First-principles data

DFT (PBE) run on ordered Mg₀.₅Cd₀.₅Co₂O₄ in No. 216 finished: effective mass of electrons = 0.80 m₀
vdW-DF-cx run on aluminium chloride in No. 12 finished: effective mass of electrons = 1.09 m₀
DFT (PBEsol) run on ScAl2Ga3As6 in P31m finished: effective mass of electrons = 0.08 m₀
DFT (PBE) run on KSn₂SiP₃ in No. 26 finished: effective mass of electrons = 0.46 m₀